Simulation summary

formula  symmetry  method  remark  enthalpy of formation [eV/atom]  experiment
triclinic LiAgAu$_2$Cl$_8$  P-1  SevenNet-0+D3(BJ) (machine-learned potential)  -  -0.7  -
rhombohedral gallium(II) telluride  R3m  MACE-MPA-0 (machine-learned potential)  doubtful: it includes the strain energy of another functional's geometry  -0.4  GaTe (C2/m): formation enthalpy = -78 kJ/mol, or -0.40421 eV/atom (298 K, calorimetry)